Simulation summary

a free-standing (111) slab of polar orthorhombic (Pca21) ZrO₂ with 6 cation layers (polar axis c, 1 OH⁻ on the positive face and 1 H⁺ on the negative face, with 1 Sr for Zr and 1 O vacancy per 46 Å² cell, dopants in the outermost cation layer at the negative face) was studied in r2SCAN+rVV10 (remark: not checked against measurements; includes a lasting rearrangement of the host), where its mean change on doping in the bond vectors of cation layer 1 (counted from the polarization's positive face) equals 0.00 Å, its mean change on doping in the bond vectors of cation layer 2 (counted from the polarization's positive face) equals 0.01 Å, its mean change on doping in the bond vectors of cation layer 3 (counted from the polarization's positive face) equals 0.01 Å, its mean change on doping in the bond vectors of cation layer 4 (counted from the polarization's positive face) equals 0.02 Å, its mean change on doping in the bond vectors of cation layer 5 (counted from the polarization's positive face) equals 0.12 Å and its mean change on doping in the bond vectors of cation layer 6 (counted from the polarization's positive face) equals 0.68 Å.

Within r2SCAN+rVV10, rutile TiO2 with 4 P for Ti and 1 Ti vacancy in 12 formula units (lowest arrangement found, stress-free, space group C2) (remark: not checked against measurements; the rutile cell is partly reconstructed) is found to have a share of O in the valence band edge of 0.96, a share of Ti in the conduction band edge of 0.90 and a share of O in the conduction band edge of 0.10.

the aqueous cleavage of the Si-O bond of Si(CH3)2-O in the ring Si(CH3)2O(SiH2O) (a cluster model of a low-k organosilicate) by water (helped by H3PO4) (3 extra explicit H2O, [etchant] = 1 M, associative pathway) was studied in ωB97M-V/SMD//B3LYP-D4 (remark: this method missed its lab check; a structure keeps a stray imaginary mode), where its electronic energy of the product complex relative to the separated reactants equals -132.0 kJ/mol.

Within r2SCAN+rVV10, a bilayer of SnSSe (S-Sn-Se from the bottom) on GaSe sliding from AbbA BaC to AbbA CbA stacking (stacking sequence read from the bottom up, capital letters denote anions, lattice-matched by strain) (remark: not checked against measurements; the shear stress is rough) is found to have a peak interlayer shear stress (out of AbbA CbA stacking) of 329 MPa.

Within r2SCAN meta-GGA, O migration along the hcp Ru (11-24)[1-100] symmetric tilt GB (remark: this method missed its lab check) is found to have an energy of the substitutional O above the most stable state of O there of 0.79 eV and an energy of the interstitial O above the most stable state of O there of 0.00 eV.

H interstitial near the interface between Al₂O₃ and In-terminated InP(001) (4.4 Å into the amorphous Al2O3 from interface 1, the upper cation-terminated (001) face of InP against Al2O3, bonded to 1 O at charge +1, bonded to 2 Al at charge -1) was studied in HSE06 hybrid DFT (remark: one site in one model; one charge is only metastable; its depth differs with its charge; this method missed its lab check), where its transition level above valence band of InP (+1/0) equals 4.43 eV, its transition level below conduction band of InP (+1/0) equals -3.11 eV, its transition level above valence band of amorphous Al2O3 (+1/0) equals 5.95 eV, its transition level below conduction band of amorphous Al2O3 (+1/0) equals -0.51 eV, its transition level above valence band of InP (+1/-1) equals 2.52 eV and its transition level below conduction band of InP (+1/-1) equals -1.20 eV.

Within HSE06 hybrid DFT, zinc replacing titanium in tetragonal STO (defect charge -1, electron spin 1/2, point symmetry ~C1) (remark: this charge is never the stable one; some of the distortion may be the host's own) is found to have a net spin on all the O atoms of 1.04 electrons, a net spin on all the Sr atoms of -0.01 electrons, a net spin on all the Ti atoms of -0.05 electrons and a net spin on all the Zn atoms of 0.02 electrons.

Si-site Ta at the Si-core 90° partial (Shockley type, basal plane) in silicon carbide (space group P6₃mc) (4H polytype, Burgers vector 1/3⟨1-100⟩, line along ⟨11-20⟩, glide plane (0001), core structure: glide set, with the double-period reconstruction, one defect per 12.3 Å of line) was studied in r2SCAN meta-GGA (remark: this method missed its lab check in Si), where its binding energy to the dislocation (positive if they attract, Fermi level 0.48 eV above the valence band) equals 0.98 eV and its binding energy to the dislocation (positive if they attract, Fermi level 2.4 eV above the valence band) equals 1.55 eV.

A complex of magnesium replacing hafnium and copper in an interstitial position in monoclinic hafnia (charge +2, spin 1/2, about C1 symmetry, nucleus: O with 3 Hf at 2.03 to 2.19 Å, 2.72 Å from the atom with the most spin) was studied in HSE06 hybrid DFT, where its isotropic ¹⁷O hyperfine coupling a equals -8.97 MHz, its axial ¹⁷O hyperfine coupling b (A∥ = a + 2b) equals -8.81 MHz, its quadrupole coupling eQVzz/h of ¹⁷O equals -0.87 MHz, its field-gradient asymmetry η equals 0.17, its net spin on the atom (in its Voronoi cell) equals 0.049 electrons and its net s spin on the atom (in its PAW sphere) equals 0.001 electrons.

Within ωB97M-V/SMD//B3LYP-D4, the TS2 structure on the Mo–O cleavage pathway of MoO₂(OH)-OMoO₂OH (a molecular model of MoO₃) reacting with H₃PO₄ in water (4 further explicit waters, etchant at 1 mol/L, a path on which the metal first binds the new group; at this point: H transfer) is found to have a Mo-O Wiberg bond order (bond to the leaving group) of 0.23, an intrinsic atomic orbital charge on the central Mo of 1.89 e and an intrinsic atomic orbital charge on the leaving O of -0.83 e.

Iron replacing hafnium in HZO (space group Pc) (polar orthorhombic phase, Hf and Zr in alternate (001) planes, charge +1, spin 5/2, about C1 symmetry, nucleus: O with 1 Fe at 2.07 Å, 1 Hf at 2.09 Å and 2 Zr at 2.11 to 2.25 Å, 2.07 Å from the atom with the most spin) was studied in HSE06 hybrid DFT (remark: a lower, rearranged state exists), where its principal ¹⁷O hyperfine value (smallest in size) equals -6.96 MHz, its principal ¹⁷O hyperfine value (middle in size) equals -7.90 MHz, its principal ¹⁷O hyperfine value (largest in size) equals -20.6 MHz and its core-polarization part of the isotropic ¹⁷O hyperfine coupling equals 3.61 MHz.

An O atom (in a molecule with no bond to the surface; bonded to C and Si; one of 3 alike) of intact adsorbed (3-aminopropyl)triethoxysilane on amorphous SiO₂ with 4.1 Si-CH₃ groups/nm² (adsorbed at a surface density of 0.69 × 10¹⁴ per cm²) was studied in r2SCAN ΔSCF on r2SCAN+rVV10 geometries (remark: not checked against measurements; one small patch, and a learned potential made the glass), where its core-level O 1s binding-energy shift (relative to O bonded to C and Si in gaseous APTES) equals -0.37 eV and its initial-state part of the O 1s shift (relative to O bonded to C and Si in gaseous APTES) equals 0.22 eV.

One NH3 molecule in amorphous SiO_x network with stoichiometry x = 1.5 (represented by Si₄₄O₆₆) (at one cell's bottleneck, in a ring of 8 Si and 7 O atoms, centred 1.72 Å from the nearest atom of the undisturbed glass, closest contact H to O 1.90 Å) was studied in PBE0-D3(BJ) on r2SCAN+rVV10 geometries (remark: not checked against measurements; the glass is a bond-switching model; for the intact gas, which may also react with the glass), where its barrier to permeation (highest point of the easiest path through the glass, relative to the free gas) equals 0.72 eV and its barrier to diffusion (highest point of the easiest path through the glass, relative to the lowest site) equals 1.40 eV.

The reaction Ga* + F* + CH3OH(g) → Ga(OCH3)* + HF(g) at a top Ga atom (originally bonded to 6 F) on GaF3(01-12) at its sixfold site (2.01 nm² cell) was studied in r2SCAN+rVV10 (remark: not checked against measurements; a state may be metastable), where its reaction energy of the ligand's uptake equals -0.22 eV.

the gas-phase dissociative ionization e⁻ + RhCp(NCMe) → Rh(NCMe)⁺ (rearranged) + Cp + 2 e⁻ (NCMe: acetonitrile) was studied in PBE0-D3(BJ)//ωB97X-D3(BJ) (remark: not checked against measurements), where its thermochemical threshold energy at 0 K equals 9.67 eV.

bond cleavage in adsorbed SiCl₃CH₃ yielding SiCl₂CH₃* + Cl* on the Mo/Si termination of tetragonal MoSi₂(110) was studied in harmonic transition-state theory on rev-vdW-DF2 (remark: this method missed its lab check on barriers; the saddle has no imaginary mode on a rigid slab), where its log10 of the forward rate constant in s⁻¹ (200 °C) equals 8.1, its log10 of the forward rate constant in s⁻¹ (300 °C) equals 8.8, its log10 of the forward rate constant in s⁻¹ (400 °C) equals 9.4, its log10 of the backward rate constant in s⁻¹ (300 °C, per site at unit coverages) equals 5.4 and its log10 of the reaction probability per collision from the gas (300 °C) equals 0.0.

a (111)-stacked superlattice of perovskite-structured SrTiO₃ and BaZrO₃ (sublayers of 1 and 1 cation planes, respectively, stress-free I-4 structure) was studied in r2SCAN+rVV10 (remark: not checked against measurements; its symmetry isn't settled), where its effective coordination number of Ba equals 11.8, its largest displacement of Ba from its ideal site equals 0.00 Å, its mean bond length of Zr equals 2.089 Å, its shortest bond of Zr equals 2.089 Å, its effective coordination number of Zr equals 6 and its largest displacement of Zr from its ideal site equals 0.00 Å.

Within B3LYP-D4/C-PCM with no outer waters, [Zr(C₃H₆NO₃)(OH)₃(H₂O)] in water (distorted octahedral, singlet, ligand bound by 1 amine N and 1 carboxyl O, protonated at alcohol O; ligand, in any protonation state: L-serinate) is found to have a highest harmonic wavenumber of 3849 cm-1.

the gas-phase reaction cyclo[CH2CH2CHCHCHCHCHCH] → cyclo[CCHCH2CHCHCHCHCH] + H2 was studied in ωB97M-V//PBE0-D3(BJ) (remark: not checked against measurements; a species has a lower, rearranged form), where its reaction enthalpy at 298 K equals 120.0 kJ/mol.

the reaction Mo(C6H6)(CO)3* + O* → Mo(cyclo[CCHCHCHCHCH])(CO)3* + OH* on Mo(110) precovered with 9.1 O per nm² (1.75 nm² cell) was studied in RPBE//rev-vdW-DF2 (remark: the barrier may be far too high, as the path may not begin at the reactant's lowest pose), where its activation barrier from the separately adsorbed reactants equals 3.25 eV.

the entrance-channel complex of gas-phase protonolysis, NiCl₂ + (CH₃)₂NNH₂ → Ni(CH₃N(CH₃)NH)Cl + HCl (on the triplet surface) was studied in ωB97X-D3(BJ), where its entropy at 298 K and 1 bar relative to the separated reactants equals -156.0 J/(mol K), its total Hirshfeld charge on the first reactant's atoms equals -0.43 e and its net spin population on the first reactant's atoms equals 1.81.

a bilayer of MoSSe (Se-Mo-S from the bottom) on MoSSe (S-Mo-Se from the bottom) in AbA BcB stacking (at +4% biaxial strain, sites lettered from the bottom, anions in capitals) was studied in rev-vdW-DF2 with spin-orbit coupling (remark: not checked against measurements), where its valence band maximum relative to the vacuum above (at Γ) equals -5.847 eV, its share of the valence band maximum on layer 1 from the bottom equals 42 %, its share of the valence band maximum on layer 2 from the bottom equals 58 %, its conduction band minimum relative to the vacuum above (at K) equals -5.214 eV, its share of the conduction band minimum on layer 1 from the bottom equals 100 % and its share of the conduction band minimum on layer 2 from the bottom equals 0.00 %.

An ordered monolayer of the sulfonic acid C4H10O3S (R-SO3H → RSO3* + ½ H2, R = butyl) on unfunctionalized RuAl(110) (molecular coverage 3.19 nm⁻², 2 per periodic cell) was studied in optB88-vdW on rev-vdW-DF2 geometries (remark: not checked against measurements; r2SCAN+rVV10's magnetism here may be an artefact), where its reaction energy per molecule (from the uncoated surface and the gas, negative if favourable) equals -2.13 eV.

Within r2SCAN+rVV10, the band of the C-C stretch of CH3 bonded to C (one mode per cell) at the reacting site before the step Et* + H* → C2H6 (earlier: C2H6 dissociates at a bond to H) on Rh(111) with no preadsorbed species (simulation cell of 1.0 nm²) (remark: not checked against measurements) is found to have an infrared intensity (per cell, field normal to the surface) of 0.3 km/mol.

The reaction O(g) → O(surface) on initially bare GaAs(110), after adsorbing 0.7 O per nm² (1.35 nm² cell) was studied in rev-vdW-DF2//r2SCAN+rVV10 (remark: r2SCAN+rVV10 missed its lab check on metals; a rebuilt layer, which a real surface needn't reach), where its mean reaction energy (from zero up to this coverage) equals -5.08 eV.

an extra F atom in amorphous Ta50Si20N30 (in one cell, at the most stable site, with nearby atoms Ta 2.14, Ta 2.17, Ta 2.20 Å away) was studied in r2SCAN meta-GGA (remark: a most stable site has a host atom moved to another place, and a lower one may have been missed; a learned potential made the glass), where its Bader charge of F equals -0.81 e, its rough partial volume of F equals 7.7 Å³ and its largest displacement of a host atom (one of N) equals 2.29 Å.

Within ωB97M-V/C-PCM//B3LYP-D4 with no outer waters and a literature proton hydration energy, H⁺ dissociation from aqueous [AsO₂(C₂H₃O₂)(OH)]⁻ to form [AsO₃(C₂H₃O₂)]²⁻ (ligand, in any protonation state: acetate) (remark: the same calculation in ωB97M-V/SMD missed its lab check) is found to have a pKa at 25 °C of 14.9.

Within binary-encounter-Bethe (BEB) theory on G0W0 levels//ωB97X-D3(BJ), gaseous ReO(NMe2) (name: (dimethylamido)oxorhenium) (remark: not checked against measurements) is found to have an electron-impact ionization rate coefficient (Maxwellian electrons, kT = 2 eV) of 1e-15 m³/s, an electron-impact ionization rate coefficient (Maxwellian electrons, kT = 3 eV) of 5.8e-15 m³/s, an electron-impact ionization rate coefficient (Maxwellian electrons, kT = 5 eV) of 2.9e-14 m³/s and an electron-impact ionization rate coefficient (Maxwellian electrons, kT = 10 eV) of 1.2e-13 m³/s.

A complex of chlorine replacing selenium and hydrogen in an interstitial position in zinc blende ZnSe (space group F-43m) (charge 0, C2v symmetry, local vibrational mode: the 2nd highest of 4, a bend or wag of H across its bonds to Zn and Zn) was studied in PBEsol at r2SCAN's lattice, where its harmonic wavenumber (64-site cell, one k-point) equals 747 cm-1.

The reaction NH3(g) → NH2* + H* (dissociative adsorption) at two neighbouring top atoms (bare C and bare C) on otherwise H-passivated C(111) diamond surface (surface supercell of 0.88 nm²) was studied in r2SCAN+rVV10 (remark: its electronic state is in doubt), where its zero-point correction to the activation barrier (from the adsorbed state) equals -0.14 eV.

Within r2SCAN-D4/SMD//B3LYP-D4, the aqueous oxidation of the Si-P bond of SiH2(OH)-PH2 (a cluster model of phosphorus-doped silicon) by H2O2 with HCl (3 more explicit waters, c(etchant) = 1 mol/L, etchant preassembled, oxidation in multiple steps) (remark: this method missed its lab check) is found to have a Gibbs energy of the reactant complex relative to the separated reactants (25 °C) of 15.0 kJ/mol, a Gibbs energy of the first transition state relative to the separated reactants (Si-O forms and 2 H transfers, 25 °C) of 56.6 kJ/mol, a Gibbs energy of the intermediate relative to the separated reactants (adduct, 25 °C) of 46.4 kJ/mol, a Gibbs energy of the second transition state relative to the separated reactants (P-O forms, Si-P breaks, O-O breaks and H transfer, 25 °C) of 52.2 kJ/mol and a Gibbs energy of the product complex relative to the separated reactants (25 °C) of -414.1 kJ/mol.

Rh(CH₂CHCH₂)(CO)₂ + GeH₄ → RhH(CH₂CHCH₂)(GeH₃)(CO)₂ (gas phase, oxidative addition) was studied in transition-state theory with Eckart tunneling on PBE0-D3(BJ)//ωB97X-D3(BJ) (remark: the same calculation in ωB97M-V missed its lab check on rates; part of the path wasn't followed, so the barrier may be higher; may be far slower at low pressure), where its log10 of the rate constant in cm³ molecule⁻¹ s⁻¹ (100 °C, high-pressure limit) equals -14.8, its log10 of the rate constant in cm³ molecule⁻¹ s⁻¹ (200 °C, high-pressure limit) equals -14.6, its log10 of the rate constant in cm³ molecule⁻¹ s⁻¹ (300 °C, high-pressure limit) equals -14.4 and its log10 of the rate constant in cm³ molecule⁻¹ s⁻¹ (400 °C, high-pressure limit) equals -14.3.